| Crystal | Space group | Method | Result |
|---|---|---|---|
| skutterudite iridium triantimonide | - | r2SCAN | elastic constant C11 220 GPa; elastic constant C12 52.7 GPa; elastic constant C44 60.5 GPa |
| S2Se2SiSr2 | P21/m | r2SCAN+rVV10 | elastic constant C44 22.7 GPa; elastic constant C55 29.3 GPa; elastic constant C66 15.5 GPa; elastic constant C15 -15.6 GPa; elastic constant C25 1.2 GPa; elastic constant C35 7.3 GPa |
| AsCa2Ge3Ni4 | P4mm | r2SCAN | elastic constant C11 181 GPa; elastic constant C12 40.5 GPa; elastic constant C13 71.6 GPa; elastic constant C33 149 GPa; elastic constant C44 48.3 GPa; elastic constant C66 29.6 GPa |
| IrZnZr4 | I422 | r2SCAN | elastic constant C11 180 GPa; elastic constant C12 125 GPa; elastic constant C13 96.8 GPa; elastic constant C33 167 GPa; elastic constant C44 44.7 GPa; elastic constant C66 16.7 GPa |
| Ag4MnSb2S6 | P21/c | r2SCAN | elastic constant C44 21.5 GPa; elastic constant C55 19.9 GPa; elastic constant C66 18.7 GPa; elastic constant C15 5.8 GPa; elastic constant C25 -3.1 GPa; elastic constant C35 3.9 GPa |
| F8SiZn2 | C2/m | r2SCAN | elastic constant C11 160 GPa; elastic constant C12 39.1 GPa; elastic constant C13 64.2 GPa; elastic constant C22 210 GPa; elastic constant C23 32.7 GPa; elastic constant C33 148 GPa |
| La4Ni3C5 | C2/m | r2SCAN | elastic constant C46 -5.9 GPa |
| La3Fe2In3 | C2/m | r2SCAN | elastic constant C46 -1.8 GPa |